Simulation summary

OsAu5 (Cmmm) | DFT (r2SCAN) | lowest zone-center optical phonon frequency (negative if imaginary) 67.72 cm-1
fluorite-type In2Au | DFT (PBEsol) | lowest zone-center optical phonon frequency (negative if imaginary) 116.4 cm-1
BiLiRb2 (Cmcm), under biaxial strain of +2% in the (001) plane, other dimensions fixed | DFT (r2SCAN) | lowest zone-center optical phonon frequency (negative if imaginary) 38.66 cm-1
V5Ge (Cmmm), at 15 gigapascals | hybrid DFT (HSE06) | lowest zone-center optical phonon frequency (negative if imaginary) 151.2 cm-1
LaAcK2Se4 (P2/m) | DFT (r2SCAN) | lowest zone-center optical phonon frequency (negative if imaginary) 52.73 cm-1 | average electronic part of the relative permittivity 4.641 | directionally averaged long-wavelength refractive index 2.154
Hg4CdMg2S7 (R3m), under biaxial strain of +1.5% in the (0001) plane, other dimensions fixed | PET-MAD-S 1.6+D3(BJ) (machine-learned potential) | lowest zone-center optical phonon frequency (negative if imaginary) 16.64 cm-1
CuPt2Mo (P4/mmm) | DFT (r2SCAN) | lowest zone-center optical phonon frequency (negative if imaginary) 95.76 cm-1
Cs2ZrCl6 (P-3m1), +1.5% uniaxial strain along [1-100], other dimensions held | DFT (r2SCAN) | lowest zone-center optical phonon frequency (negative if imaginary) 41.93 cm-1
Z-phase CrTaN (P4/nmm), under biaxial strain of +1.5% in the (001) plane | DFT (PBEsol) | lowest zone-center optical phonon frequency (negative if imaginary) 104.5 cm-1
tungsten diarsenide (C2/m), under biaxial strain of +2.4% in the (010) plane | DFT (r2SCAN) | lowest zone-center optical phonon frequency (negative if imaginary) 112.5 cm-1
CdGa2S3Se (P1) | SevenNet-l3i5 (machine-learned potential) | lowest zone-center optical phonon frequency (negative if imaginary) 66.89 cm-1
NOClF4 (I4cm), at 4.5 gigapascals | r2SCAN+D3(BJ) | lowest zone-center optical phonon frequency (negative if imaginary) 75.35 cm-1
ZrSeTe (C2/m) | rVV10 | lowest zone-center optical phonon frequency (negative if imaginary) 62.26 cm-1
V2HfS4Se2 (P-3m1) | rVV10 | lowest zone-center optical phonon frequency (negative if imaginary) 23.79 cm-1
W2Hf2CN2 (Imm2) | MACE-MPA-0 (machine-learned potential) | lowest zone-center optical phonon frequency (negative if imaginary) 70.85 cm-1
ordered Cs0.5Rb0.5CdP (P4mm), under biaxial strain of +1.6% in the (001) plane | DFT (r2SCAN) | lowest zone-center optical phonon frequency (negative if imaginary) 59.99 cm-1
GaMoB4 (Immm) | PET-OMat-S (machine-learned potential) | lowest zone-center optical phonon frequency (negative if imaginary) 86.30 cm-1
Zn2Au2Ba3As4 (P-3m1) | BLYP | lowest zone-center optical phonon frequency (negative if imaginary) 32.46 cm-1
Sc3K3Se2STe3 (Cm) | DFT (r2SCAN) | lowest zone-center optical phonon frequency (negative if imaginary) 85.76 cm-1 | average electronic part of the relative permittivity 6.603 | directionally averaged long-wavelength refractive index 2.570
Ga2NP (Pmm2) | DFT (r2SCAN) | lowest zone-center optical phonon frequency (negative if imaginary) 85.14 cm-1
Ba2RuCuN (P4/mmm) | DFT (PBEsol) | lowest zone-center optical phonon frequency (negative if imaginary) 25.08 cm-1
BaZnAg3 (I4mm) | PET-OMat-S (machine-learned potential) | lowest zone-center optical phonon frequency (negative if imaginary) 24.13 cm-1
ordered Mg0.5Hg0.5S0.75Se0.25 (R3m), in the Mg2Cd2S3Se lattice | PET-OMat-S (machine-learned potential) | lowest zone-center optical phonon frequency (negative if imaginary) 20.88 cm-1
In2Sn3AgAu2 (C222), in the Au2Ni3AgIn2 lattice | SevenNet-l3i5 (machine-learned potential) | lowest zone-center optical phonon frequency (negative if imaginary) 45.27 cm-1
MoP (I41md) | PET-OMat-S (machine-learned potential) | lowest zone-center optical phonon frequency (negative if imaginary) 149.0 cm-1
NiPt2Fe (P4/mmm), -1.5% axial strain in the [001] direction | EAM (force field) | lowest zone-center optical phonon frequency (negative if imaginary) 102.1 cm-1
Sn2HfS6 (P-3m1) | r2SCAN+D3(BJ) | lowest zone-center optical phonon frequency (negative if imaginary) 20.17 cm-1
H4GeNCl3 (R3), at 2 gigapascals | HSE06+D3 | lowest zone-center optical phonon frequency (negative if imaginary) 62.68 cm-1
AgNi2Cr (P4/mmm), at 10 gigapascals | DFT (PBEsol) | lowest zone-center optical phonon frequency (negative if imaginary) 119.1 cm-1
MnCuYGe2 (I-4m2), +0.75% axial strain in the [110] direction | MACE-MPA-0 (machine-learned potential) | lowest zone-center optical phonon frequency (negative if imaginary) 93.32 cm-1
InTi5 (P-62m), under biaxial strain of -0.5% in the (0001) plane | DFT (PBEsol) | lowest zone-center optical phonon frequency (negative if imaginary) 116.5 cm-1
Ti5Ta (P-62m) | DFT (PBEsol) | lowest zone-center optical phonon frequency (negative if imaginary) 59.48 cm-1